At the r²SCAN ΔSCF on r²SCAN+rVV10 geometries level, a surface Ru atom (bonded to 2 H and 9 Ru, and to N of the adsorbate; 0.1 Å above the adsorbate-free surface's top heavy atom; one of 2 alike) beside reacted NH (turned into NH2 (with H from the slab, on Ru)) on Ru(0001), with a full layer of H in fcc hollows (coverage 0.99 per nm²) (remark: other products may be lower) shows a Ru 3d5/2 core-level binding energy (CLBE, Fermi-level reference, aligned to one measured peak) of 280.04 eV, a Ru 3d5/2 CLS relative to the substrate component of 0.05 eV, a Ru 3d5/2 CLS in the initial-state approximation, relative to the substrate peak of 0.05 eV and a final-state term of ΔEB(Ru 3d5/2) relative to the substrate peak of 0.00 eV.

According to r²SCAN ΔSCF on r²SCAN+rVV10 geometries, a surface Ru atom (bonded to 6 Al and 4 Ru, and to Cl of the adsorbate; level with the adsorbate-free surface's top heavy atom; one of 2 alike) beside reacted SOCl2 (split into OS (on Al and Ru) and 2 × Cl (on Al and Ru)) on bare RuAl(110) (coverage 1.00 per nm²) (remark: its lab check passed, but had no case like this; its calibration, in a metal, may not carry over; other products may be lower) has a Ru 3d5/2 core-level binding energy (CLBE, Fermi-level reference, aligned to one measured peak) of 278.64 eV.